HSE06 run on zinc-blende silicon carbide, Ga_Si defect, 3C polytype, charge 0, spin 1/2, about C3v symmetry, nucleus: Si with 4 C at 1.88 to 1.89 Å, 3.47 Å from the atom with the most spin, mean of 3 alike finished: Voronoi atomic spin population ρ = -0.001 electrons, l = 0 projected spin population in the atom's PAW sphere = -0.001 electrons, local p-channel spin population (PAW-sphere projection) = -0.002 electrons, d-orbital spin population in the atom's PAW sphere = 0.002 electrons
DD-PBE0 on HSE06 geometries run on m-hafnium oxide, Nb_Hf-Lu_Hf associate, charge -1, spin 1/2, about C1 symmetry, nucleus: Hf with 7 O at 2.04 to 2.24 Å, 3.41 Å from the atom with the most spin finished: Voronoi atomic spin population ρ = 0.006 electrons
PBEsol on HSE06 geometries run on monoclinic zirconia, Cr_Zr defect, charge +1, spin 1/2, about C1 symmetry, nucleus: Zr with 7 O at 2.03 to 2.30 Å, 3.13 Å from the atom with the most spin finished: Voronoi atomic spin population ρ = 0.007 electrons